Calculated properties

otherwise clean Si0.75Ge0.25(001)(2×1), reaction H* + H* → H2(g) (recombinative desorption) at neighbouring atoms of two dimers in one row (Si-H and Si-H), cell cross-section 2.41 nm² parallel to the surface by RPBE//r2SCAN+rVV10 (remark: r2SCAN+rVV10 missed its lab check on barriers; one random arrangement of the alloy) → activation barrier 1.80 eV, reverse barrier (from the adsorbed products) 0.38 eV
amorphous In-Ga-Zn oxide (In:Ga:Zn = 1:2:1), O atom (neighbours Ga at 1.83 Å (which has 5 O), In at 2.08 Å (5 O), In at 2.35 Å (5 O); 3.04 Å from the defect) at an O vacancy (charge +1; the missing O was bonded to 1 In and 2 Ga; nearest metals In at 1.7 Å, Ga at 2.0 Å, Ga at 2.0 Å, Ga at 3.6 Å and Ga at 3.8 Å) by r²SCAN (remark: not checked against measurements; a learned potential made the glass; this form is never the stable one in HSE06) → isotropic ¹⁷O hyperfine coupling -63.4 MHz, principal ¹⁷O hyperfine value (smallest in size) -55.5 MHz, principal ¹⁷O hyperfine value (middle in size) -55.8 MHz, principal ¹⁷O hyperfine value (largest in size) -79.0 MHz
Pd2Ga (Pnma), r2SCAN structure, axes b < a < c by r2SCAN + Boltzmann transport with a constant mean free path (remark: not checked against measurements) → transverse orbital magnetoresistance Δρ/ρ (averaged over three axes, with field times mean free path at 100 T nm) 1.9 %, transverse orbital magnetoresistance Δρ/ρ (averaged over three axes, with field times mean free path at 1000 T nm) 49 %, longitudinal orbital magnetoresistance Δρ/ρ (averaged over three axes, with field times mean free path at 100 T nm) 1.1 %, longitudinal orbital magnetoresistance Δρ/ρ (averaged over three axes, with field times mean free path at 1000 T nm) 21 %
2H-WS2 (P63/mmc) with Nb on 2% of the W sites (3.7×10²⁰ cm⁻³), bulk layered crystal, periodic array of neutral dopants, at the undoped r2SCAN+rVV10 lattice, no spin-orbit coupling by LAK on r2SCAN+rVV10 geometries (remark: not checked against measurements) → band velocity relative to the undoped band's (corrected for the array's band folding, at the Fermi surface) 0.98, spectral weight kept by the unfolded band (at the Fermi surface) 89 %, share of the band on Nb (at the Fermi surface) 4.1 %, share of the band on the replaced atom before doping (at the Fermi surface) 1.4 %